Rh$_{2}$BaSb in R$\bar{3}$m, substitutional lead on the antimony site, 1 out of 8 | r2SCAN+rVV10 | substitution energy 1.23 eV
In$_{4}$NP$_{2}$As in Pmm2, neutral hydrogen in an interstitial position, calculated in a cell of 32 atoms | r2SCAN | largest shift of a host atom 0.785 Å